We ran LDA on polar o-ZrO₂ co-doped with cation-site Y (6.25%) and anion-site Cl (3.12%) (stress-free, one quasi-random Zr30Y2O62Cl2 cell, uniform polarization reversal with oxygen crossing the cation planes, through Pbcm) (remark: the same calculation in r2SCAN+rVV10 missed its lab check; real films switch at far lower fields) and found that its forward-switching intrinsic Ec, from the steepest gradient of the energy–polarization path is 12.9 MV/cm and its intrinsic coercive field for backward switching, from the steepest slope of the energy path is 12.7 MV/cm. When polar orthorhombic Hf₀.₅Zr₀.₅O₂ with Ti substituting for 12.5% of the cations ((001) film at +2% biaxial strain, one quasi-random Hf14Zr14Ti4O64 cell, uniform polarization reversal with oxygen crossing the cation planes, through Pbcm) is calculated with PBEsol (remark: the same calculation in r2SCAN+rVV10 missed its lab check; real films switch at far lower fields), the forward-switching intrinsic Ec, from the steepest gradient of the energy–polarization path is 14.3 MV/cm and the intrinsic coercive field for backward switching, from the steepest slope of the energy path is 14.2 MV/cm. We ran r2SCAN on polar Pca2₁ ZrO₂ containing La on 6.25% of cation sites together with compensating O-site vacancies on 1.56% of O sites ((001) film at +1% biaxial strain, one quasi-random Zr30La2O63 cell, uniform polarization reversal with oxygen crossing the cation planes, through Pbcm) (remark: the same calculation in r2SCAN+rVV10 missed its lab check; real films switch at far lower fields) and found that its forward-switching intrinsic Ec, from the steepest gradient of the energy–polarization path is 14.8 MV/cm and its intrinsic coercive field for backward switching, from the steepest slope of the energy path is 14.6 MV/cm. We ran PBEsol on polar o-ZrO₂ co-doped with cation-site V (3.12%) and anion-site N (1.56%) (stress-free, one quasi-random Zr31VO63N cell, uniform polarization reversal with oxygen crossing the cation planes, through Pbcm) (remark: the same calculation in r2SCAN+rVV10 missed its lab check; real films switch at far lower fields) and found that its forward-switching intrinsic Ec, from the steepest gradient of the energy–polarization path is 13.4 MV/cm and its intrinsic coercive field for backward switching, from the steepest slope of the energy path is 13.5 MV/cm.